Simulation summary

Crystal; Space group; Case; Method; d(C–O) at the defect [Å]
HfZrO4; Pc; C on O's site next to La on Hf's site, polar orthorhombic phase, Hf and Zr in alternate (001) planes, charge -1, at a 4-fold site of O, C1 symmetry; HSE06 at r2SCAN's lattice; 1.537